DFT results

Within transition-state theory on optB88-vdW//r2SCAN+rVV10, the reaction Et2S2 → C2H5S* + C2H5S* (Et2S2 = diethyl disulfide) on bare Ru(0001) (1.01 nm² cell, gas at 10 Pa) (remark: r2SCAN+rVV10 missed its lab check on sticking probabilities; an upper limit; no saddle was found) is found to have a log10(net TOF / s⁻¹) at 150 °C, without competing reactions of 4.4, a log10(net TOF / s⁻¹) at 250 °C, without competing reactions of 4.3, a log10(net TOF / s⁻¹) at 350 °C, without competing reactions of 4.3 and a log10(net TOF / s⁻¹) at 450 °C, without competing reactions of 4.2. The reaction O-H* + SiH3(NSi2H6) → O-SiH3* + disilazane on a-SiO2 slab with 4.1 surface OH per nm² (1.45 nm² cell, gas at 10 Pa) was studied in transition-state theory on ωB97M-V//r2SCAN+rVV10 (remark: r2SCAN+rVV10 missed its lab check on sticking probabilities; one patch of a glass that a learned potential made; the slab has a lower form), where its log10(net TOF / s⁻¹) at 150 °C, without competing reactions equals -1.4, its log10(net TOF / s⁻¹) at 250 °C, without competing reactions equals -1.5, its log10(net TOF / s⁻¹) at 350 °C, without competing reactions equals -1.6 and its log10(net TOF / s⁻¹) at 450 °C, without competing reactions equals -1.7.